Simulation summary

formula  space group  system  method  remark  result
planar-constrained hexagonal h-Al₀.₆₇Sc₀.₃₃N with 16.7% of the cations replaced by B  -  clamped to the wurtzite phase's (0001) plane at -1% biaxial strain, one quasi-random Al24Sc16B8N48 cell  r2SCAN  not checked against measurements  relative energy with respect to the wurtzite film 234.6 meV per formula unit
TaP  I41md  free-standing 0.98 nm diameter [100] nanowire, 16 atoms per repeat, as Ta8P8  RPBE on rescaled r2SCAN geometries  -  electronic density of states at the Fermi energy, N(E_F) 0.411 states/(eV atom)
aqueous reaction in which HF breaks the Sn-O bond of the Sn(CH₃)(OH)₂-OSn(OH)₂CH₃ cluster (a model for a tin-oxo metal oxide resist)  -  3 further explicit waters, etchant at 1 mol/L, a path on which the metal first binds the new group  LC-ωPBE-D3(BJ)/SMD//B3LYP-D4  this method missed its lab check; no saddle was found, so a constrained structure stands in for it; includes the metal's uptake of water; the metal may hold too few waters; forms with a further bridge, which can be much lower, were left out  fourth transition-state free energy with respect to infinitely separated reactants (tin–oxygen bond cleavage, 25 °C) 0.1 kJ/mol
rutile tin dioxide  -  carbon incorporated on the oxygen sublattice, charge +4, C relaxed off the site, like an interstitial beside a vacancy, no free-carrier scattering, 1e20 defects/cm³  r2SCAN + T-matrix and Boltzmann transport  this method missed its lab check on dopants that give free carriers; the defect's scattering is probably a little low  in-plane (⊥ c) lattice thermal conductivity at 300 K 16.1 W m-1 K-1; κ_ph(300 K) along c 23.6 W m-1 K-1